formula  symmetry  functional  result
GeSbBr8  #2  PET-MAD, harmonic, on a structure that the potential relaxed and DFT didn't  lowest optical phonon at Γ (negative if imaginary) by a learned potential 14 cm⁻¹; highest phonon at Γ without the LO shift by a learned potential 323 cm⁻¹; lowest phonon among the waves that double the cell (negative if imaginary) by a learned potential 8 cm⁻¹; most imaginary phonon (negative, or 0 if there is none) by a learned potential 0 cm⁻¹; top of the phonon spectrum by a learned potential 326 cm⁻¹; mean phonon frequency by a learned potential 110 cm⁻¹
Ca4O3  P4/mmm  PET-OMat, harmonic, on a structure that the potential relaxed and DFT didn't  lowest optical phonon at Γ (negative if imaginary) by a learned potential 11 cm⁻¹; highest phonon at Γ without the LO shift by a learned potential 513 cm⁻¹; lowest phonon among the waves that double the cell (negative if imaginary) by a learned potential -24 cm⁻¹; most imaginary phonon (negative, or 0 if there is none) by a learned potential -24 cm⁻¹; top of the phonon spectrum by a learned potential 513 cm⁻¹
TiTa2Co9  #164  a learned potential, harmonic, on a structure that the potential relaxed and DFT didn't  lowest optical phonon at Γ (negative if imaginary) by a learned potential 98 cm⁻¹; highest phonon at Γ without the LO shift by a learned potential 290 cm⁻¹; lowest phonon among the waves that double the cell (negative if imaginary) by a learned potential 67 cm⁻¹; most imaginary phonon (negative, or 0 if there is none) by a learned potential 0 cm⁻¹; top of the phonon spectrum by a learned potential 290 cm⁻¹; mean phonon frequency by a learned potential 201 cm⁻¹
Ni3Cu3Te  #12  PET-OMat, harmonic, on a structure that the potential relaxed and DFT didn't  lowest optical phonon at Γ (negative if imaginary) by a learned potential 9 cm⁻¹; highest phonon at Γ without the LO shift by a learned potential 274 cm⁻¹; lowest phonon among the waves that double the cell (negative if imaginary) by a learned potential 4 cm⁻¹; most imaginary phonon (negative, or 0 if there is none) by a learned potential 0 cm⁻¹; top of the phonon spectrum by a learned potential 279 cm⁻¹; mean phonon frequency by a learned potential 170 cm⁻¹
BaHf5Sn3  #71  PET-MAD, harmonic, on a structure that the potential relaxed and DFT didn't  lowest optical phonon at Γ (negative if imaginary) by a learned potential 15 cm⁻¹; highest phonon at Γ without the LO shift by a learned potential 171 cm⁻¹; lowest phonon among the waves that double the cell (negative if imaginary) by a learned potential 6 cm⁻¹; most imaginary phonon (negative, or 0 if there is none) by a learned potential 0 cm⁻¹; top of the phonon spectrum by a learned potential 171 cm⁻¹; mean phonon frequency by a learned potential 103 cm⁻¹
FeScTaO5  #14  PET-OMat, harmonic, on a structure that the potential relaxed and DFT didn't  lowest optical phonon at Γ (negative if imaginary) by a learned potential 71 cm⁻¹; highest phonon at Γ without the LO shift by a learned potential 801 cm⁻¹; lowest phonon among the waves that double the cell (negative if imaginary) by a learned potential 45 cm⁻¹; most imaginary phonon (negative, or 0 if there is none) by a learned potential 0 cm⁻¹; top of the phonon spectrum by a learned potential 835 cm⁻¹; mean phonon frequency by a learned potential 338 cm⁻¹
La2Sn2O5  #11  PET-MAD, harmonic, on a structure that the potential relaxed and DFT didn't  lowest optical phonon at Γ (negative if imaginary) by a learned potential 70 cm⁻¹; highest phonon at Γ without the LO shift by a learned potential 569 cm⁻¹; lowest phonon among the waves that double the cell (negative if imaginary) by a learned potential 41 cm⁻¹; most imaginary phonon (negative, or 0 if there is none) by a learned potential 0 cm⁻¹; top of the phonon spectrum by a learned potential 613 cm⁻¹; mean phonon frequency by a learned potential 251 cm⁻¹
Y2TaPdS6  P21/c  PET-MAD, harmonic, on a structure that the potential relaxed and DFT didn't  lowest optical phonon at Γ (negative if imaginary) by a learned potential 40 cm⁻¹; highest phonon at Γ without the LO shift by a learned potential 384 cm⁻¹; lowest phonon among the waves that double the cell (negative if imaginary) by a learned potential 33 cm⁻¹; most imaginary phonon (negative, or 0 if there is none) by a learned potential 0 cm⁻¹; top of the phonon spectrum by a learned potential 384 cm⁻¹; mean phonon frequency by a learned potential 189 cm⁻¹